Within r2SCAN+rVV10, TiSSe [P-3m1] (at the lattice parameters of SnSSe) (remark: doubtful: the gap is so narrow that the bands may be crossed or inverted) is found to have a calculated smallest valence-to-conduction band gap at the same k-point of 0.064 eV.

As measured, TiO2 (rutile, P42/mnm) at ambient pressure has a smallest direct gap of 3.2 eV. Within GW (G₀W₀@PBE), rutile (titanium(IV) oxide) (6 GPa) is found to have a calculated smallest valence-to-conduction band gap at the same k-point of 3.221 eV.

Within HSE06 hybrid DFT, SiSe2 [P-3m1] is found to have a calculated smallest valence-to-conduction band gap at the same k-point of 1.869 eV.

phosgenite-type Pb2CO3Br2 (5 GPa) was studied in HSE06@PBE, where its calculated smallest valence-to-conduction band gap at the same k-point equals 3.676 eV.

Within GGA-PBEsol, zinc platinum fluoride (ZnPtF6) [R-3] ([11-20] axis strained uniaxially by +0.5%) is found to have a calculated smallest valence-to-conduction band gap at the same k-point of 2.125 eV.

Experiment gives unstrained CsI (Pm-3m) a band gap of 6.4 eV (host lattice of activated phosphor). Within HSE06@PBE, CsI [Fm-3m] (+3% biaxial strain in the (001) plane) is found to have a calculated smallest valence-to-conduction band gap at the same k-point of 4.780 eV.

lithium barium tantalum oxide (Li2BaTa2O7) [I4/mmm] (at the lattice parameters of Li2SrTa2O7) was studied in HSE06@PBE, where its calculated smallest valence-to-conduction band gap at the same k-point equals 4.399 eV.

Within GGA-PBEsol, lead zirconate titanate 50/50 (Pb2ZrTiO6) [P4mm] (-3% (001) biaxial strain, out-of-plane dimension fixed) is found to have a calculated smallest valence-to-conduction band gap at the same k-point of 2.123 eV.